Computed values

crystal & symmetry & method & remark & energy of mixing from W4Se3Te5 and W4S3Te5 in the Cm structure [meV/atom] \\
\hline
S2 Se1 Te5 W4 & Cm & optPBE-vdW & doubtful: it includes the strain energy of another functional's geometry & 1.001 \\